First-principles data

Task: estimate the DFT (r2SCAN) result for the (100) facet of RuCaAsF in P4/nmm (4.0 Å film).
Answer: E_vac − E_VBM 4.16 eV

Task: estimate the r2SCAN+rVV10 result for the (100) surface of KLiCrO4 in I-4 (13.8 Å film).
Answer: E_vac − E_VBM 6.85 eV

Task: estimate the DFT (r2SCAN) result for the (001) facet of Al2MoO6 (aluminum molybdenum oxide) in P4_2/mnm (8.6 Å film).
Answer: E_vac − E_VBM 5.59 eV

Q: What does rev-vdW-DF2 give for the (100) facet of dirhodium trioxide(II) (10.8 Å film)?
A: The E_vac − E_VBM is 4.90 eV.

Task: estimate the hybrid DFT (HSE06) result for the (010) surface of TlGaO2 in Ima2 (8.0 Å film).
Answer: E_vac − E_VBM 4.88 eV

Task: estimate the DFT (r2SCAN) result for the (11-20) surface of NaTl2CrCl6 in P-3m1 (10.3 Å film).
Answer: E_vac − E_VBM 6.96 eV

Task: estimate the MS0 result for the (11-20) facet of ordered Mg0.2Hg0.4Zn0.4Te in R3m (8.9 Å film).
Answer: E_vac − E_VBM 5.32 eV

Q: What does DFT-PBEsol give for the (100) facet of α-sodium monouranate (14.2 Å film)?
A: The E_vac − E_VBM is 5.67 eV.

Q: What does HISS give for the (100) facet of Pb3SSeTe in C2/m (13.0 Å film)?
A: The E_vac − E_VBM is 4.85 eV.

Q: What does DFT-PBEsol give for the (110) facet of BaGeAs2 in I-42d (7.9 Å film)?
A: The E_vac − E_VBM is 4.19 eV.

Q: What does DFT (r2SCAN) give for the (110) facet of anatase hafnium(IV) oxide (7.0 Å film)?
A: The E_vac − E_VBM is 6.17 eV.

Task: estimate the DFT (r2SCAN) result for the (001) facet of scandium sesquitelluride (Sc2Te3) in Fddd (6.1 Å film).
Answer: E_vac − E_VBM 5.08 eV

Q: What does DFT-PBEsol give for a slab cut parallel to the (010) plane of RbAg2Cl3 (rubidium silver chloride) (about 8 Å thick (on the ordered crystal's own axes))?
A: The E_vac − E_VBM is 5.61 eV.

Q: What does HSE12s give for a neutral S vacancy in a sheet of GaSF (48-atom cell) (remark: doubtful)?
A: The E_vac − E_VBM is 7.05 eV.

Q: What does optB88-vdW give for the (100) facet of La2GeS5 in Pbam (7.7 Å film)?
A: The E_vac − E_VBM is 6.22 eV.

Q: What does DFT (r2SCAN) give for the (100) facet of diindium trisulfide (In2S3) in Imm2 (11.8 Å film)?
A: The E_vac − E_VBM is 6.64 eV.

Task: estimate the rev-vdW-DF2 result for a free-standing 2D crystal of ordered Sn0.5Ge0.5SSe in Cm (4 layers) (remark: doubtful).
Answer: E_vac − E_VBM 5.65 eV

Q: What does DFT-PBEsol give for the (11-20) facet of Na5HCl4 in R-3m (3.9 Å film)?
A: The E_vac − E_VBM is 5.03 eV.

In the lab, Nb2O5 (phase not stated) shows an ionisation energy of 7.79 eV.
Q: What does BLYP give for the (010) facet of R-diniobium pentoxide (9.6 Å film)?
A: The E_vac − E_VBM is 5.99 eV.

Q: What does BEEF-vdW give for the (010) facet of ordered PbS0.2Te0.8 in C2/m (9.0 Å film)?
A: The E_vac − E_VBM is 4.83 eV.

Task: estimate the WC result for the (010) surface of Rb2PdO2 in Cmc21 (22.3 Å film).
Answer: E_vac − E_VBM 1.35 eV

Task: estimate the mBEEF result for the (110) surface of NiAlS2 in I-42d (3.7 Å film).
Answer: E_vac − E_VBM 5.51 eV

Q: What does HSE12 give for the (100) facet of ordered In0.5Al0.5Se in I4/mcm (4.1 Å film) (remark: doubtful: this k-mesh is coarse for a metal)?
A: The E_vac − E_VBM is 5.91 eV.

Measurements on GaTe (C2/m) find an ionisation energy of 4.95 eV.
Task: estimate the HSE06+D3 result for a free-standing 2D crystal of gallium monotelluride (GaTe) in R-3m (1 layer).
Answer: E_vac − E_VBM 5.68 eV